{"formula": "AlN", "sg": "P4₂/mnm", "case": "+3% strain along the [110] axis, no transverse cell relaxation", "xc": "PET-MAD-S 1.6 (machine-learned potential)", "E_strained − E_unstrained [meV/atom]": 9.698, "uniaxial normal stress (compression negative) [GPa]": 9.470}
{"formula": "LiAuH₂", "sg": "R3̄m", "case": "uniaxially strained by -2% along [112̄0]", "xc": "MACE-MPA-0 (machine-learned potential)", "E_strained − E_unstrained [meV/atom]": 0.417, "uniaxial normal stress (compression negative) [GPa]": -0.592}
{"formula": "SrMgAl₄", "sg": "P6/mmm", "case": "uniaxially strained by -2% along [112̄0]", "xc": "mBEEF", "remark": "doubtful: the k-mesh, or the interpolation on it, may be too coarse", "E_strained − E_unstrained [meV/atom]": 1.491, "uniaxial normal stress (compression negative) [GPa]": -1.691}
{"formula": "AgAlSe₂", "sg": "P3m1", "case": "uniaxially strained by +1.5% along [11̄00]", "xc": "revTPSS", "E_strained − E_unstrained [meV/atom]": 1.096, "uniaxial normal stress (compression negative) [GPa]": 1.111}